Simulation summary

formula & symmetry & theory & remark & top zone-centre optical mode [cm⁻¹] \\
\hline
AlCu$_3$Ni & No. 107 & DFT (PBEsol) & without LO-TO splitting & 305 \\